compound & space group & functional & incompressibility [GPa] \\
\hline
Rb2SeSO5 & P1 & MACE-MPA-0 (machine-learned potential) & 8 \\